First-principles data

Compound & Space group & Theory & Remark & Result \\
\hline
tin sesquioxide (Sn2O3) & #148 & rev-vdW-DF2 & - & V/N 17.4 Å^3/atom \\
NaCa7Ni15O20(PO6)(O2)7 & Pm & r²SCAN+U & the magnetic order is undecided & maximum on-site magnetic moment 1.58 Bohr magnetons; net magnetization 0.26 T; modulus of the electron spin polarization P(E_F) 15 %; E(lowest non-FM order) − E(FM) -0.5 meV per magnetic atom \\